Computed values

Task: estimate the PET-MAD, on structures that it relaxed and DFT didn't result for the (0001) surface plane of C11 Cd8 V16 (#166) (remark: on (0001), next to Cd).
Answer: activation energy for dissociative chemisorption of H₂O(g) (ML potential energies and geometries) 1.08 eV, MLIP activation barrier Ea for dissociation of adsorbed H₂O at MLIP-optimized geometries 1.43 eV, energy of the H₂O dissociation transition state, optimised and evaluated with a machine-learned interatomic potential 1.08 eV and E_ads(dissociated H₂O, adjacent fragments, MLIP//MLIP) -0.01 eV

Task: estimate the PET-MAD, on structures that it relaxed and DFT didn't result for the (010) surface of Bi2Sc3Zr3N4 (Pnnm) (remark: on (010), with the saddle 1.03 eV below the gas).
Answer: activation energy for dissociative chemisorption of H₂O(g) (ML potential energies and geometries) 0.00 eV

Task: estimate the PET-MAD, on structures that it relaxed and DFT didn't result for the (0001) surface plane of Hf6 N12 Sc5 (#164) (remark: on (0001), with the saddle 0.26 eV below the gas).
Answer: activation energy for dissociative chemisorption of H₂O(g) (ML potential energies and geometries) 0.00 eV

Task: estimate the PET-MAD, on structures that it relaxed and DFT didn't result for the (011) surface of Ni26Pt5AuGe29Si2B (Pm) (remark: on the Ge7B side of (011), with the saddle 0.05 eV below the gas).
Answer: activation energy for dissociative chemisorption of H₂O(g) (ML potential energies and geometries) 0.00 eV